[r2SCAN ΔSCF on r2SCAN+rVV10 geometries] Si(100)-(2×1), with one F on each dimer atom, C atom (in C9H17N2Zr; bonded to H, 2 C and Zr; one of 5 alike) of reacted ZrCp(NMe2)3 (split into C9H17FN2Zr (with F from the slab, on F) and C2H6N (on Si)), coverage 0.85 per nm² (remark: not checked against measurements; other products may be lower): core-level shift of C 1s relative to C bonded to H, 2 C and Zr in gaseous ZrCp(NMe2)3 = 0.35 eV, initial-state part of the C 1s shift (relative to C bonded to H, 2 C and Zr in gaseous ZrCp(NMe2)3) = 1.29 eV, final-state (screening) part of the C 1s shift (relative to C bonded to H, 2 C and Zr in gaseous ZrCp(NMe2)3) = -0.94 eV
[ωB97M-V/C-PCM//B3LYP-D4] OH⁻-induced splitting of Si(OSiH₃)F₂-OSiH₃ (SiO₂ model cluster) at its Si–O bond under aqueous conditions, 6 further explicit waters, etchant at 1 mol/L, associative path (remark: this method missed its lab check): G(INT3, adduct) − G(separated reactants) at 25 °C = 18.5 kJ mol⁻¹, TS4 Gibbs energy ΔG referenced to the separate reactants at 25 °C (transfer of hydrogen) = 21.2 kJ mol⁻¹, G(INT4, adduct) − G(separated reactants) at 25 °C = 8.7 kJ mol⁻¹, free energy of intermediate 5 (adduct) at 25 °C with respect to the separated reactants = 7.0 kJ mol⁻¹, ΔG(separated reactants → product complex) at 25 °C = -36.3 kJ mol⁻¹